First-principles data

Task: estimate the r²SCAN+rVV10 result for Hf3Te2 (space group I4/mmm, no. 139).
Answer: transport spin polarisation P_t (negative for minority spin) 0.00 %, root mean square Fermi velocity 4.92 10⁵ m/s, smallest unscreened plasma frequency for any polarisation direction 1.29 eV, ρλ 26.2 10⁻¹⁶ Ω m², resistivity–mean free path product along the most favorable axis 18.5 10⁻¹⁶ Ω m² and product of bulk resistivity and mean free path along the least favourable axis 149.8 10⁻¹⁶ Ω m²

Task: estimate the Eliashberg theory (on r²SCAN's linear response, with PBEsol's spin-orbit correction) result for δ-hafnium nitride.
Answer: clean-limit coherence length (r2SCAN, with any SOC correction) 55 nm, λ⟨ω²⟩ (r2SCAN, with any SOC correction) 1195 meV² and logarithmic average phonon frequency ω_log in r2SCAN, including any spin-orbit correction 22.2 meV

Q: What does r2SCAN meta-GGA give for CaAl2O4 (space group Fd-3m)?
A: The bulk modulus is 178 GPa.

Q: What does r²SCAN, from the optical spectrum give for AlOs2Tb2 (space group Immm, no. 71)?
A: The intraband plasma frequency is 3.91 eV.

Q: What does r2SCAN meta-GGA give for Ba3Ag3Au2 (space group P-62m)?
A: The formation energy per atom is -0.48 eV per atom.

Q: What does r2SCAN meta-GGA give for red zinc diphosphide?
A: The electronic part of the relative permittivity at the r²SCAN level is 9.01.

Q: What does r2SCAN meta-GGA give for KEuMo2O8 (space group P-1)?
A: The V/N is 14.5 Å^3/atom.

Task: estimate the r2SCAN meta-GGA result for Ga2LaMg3 (space group Cmmm, no. 65).
Answer: formation energy per atom -0.30 eV per atom

Q: What does r2SCAN meta-GGA give for the (010) face of AuKSn (space group Pnma, no. 62)?
A: The surface formation energy is 0.34 J m⁻².

Q: What does r2SCAN meta-GGA give for HfO6Ti2 (space group C2/m, no. 12)?
A: The net magnetic moment μ is 0.00 Bohr magnetons per atom.

Task: estimate the HSE06 with spin-orbit coupling result for KLiO6P2 (space group C2/c, no. 15).
Answer: calculated VBM–CBM gap 7.31 eV

Q: What does a learned potential, at 300 K with vibrations, on a structure that the potential relaxed and DFT didn't give for Ni7V3 (space group C2/m, no. 12)?
A: The V(300 K) from an ML potential including phonons is 11.33 Å^3/atom.

Q: What does r2SCAN meta-GGA give for LiZn3Ga (space group Cmcm)?
A: The formation energy per atom is -0.12 eV per atom.

Task: estimate the r2SCAN meta-GGA result for AlAuCu4 (space group C2/m, no. 12).
Answer: formation energy per atom -0.15 eV per atom

Q: What does r2SCAN meta-GGA give for Zr4N (space group Cmce)?
A: The phonon-limited resistivity at 300 K along the most conductive direction (r2SCAN, with any spin-orbit correction) is 47.99 uOhm cm.

Q: What does r2SCAN meta-GGA give for Cu2PrSi2 (space group I4/mmm, no. 139)?
A: The photon-energy span of the hyperbolic band is 0.00 eV, the CIELAB chroma C*_ab is 4, the lightness index L* is 75, the red–green coordinate a* is 4, the CIELAB yellow-blue coordinate b* is 1 and the minimum plasma frequency over polarization directions is 5.22 eV.